DFT results

B on the Al site in CaAlO(BO3) (No. 37) was studied in r²SCAN with HSE06 band edges, where its transition level above valence band (+1/0) equals 1.40 eV and its transition level below conduction band (+1/0) equals 5.18 eV.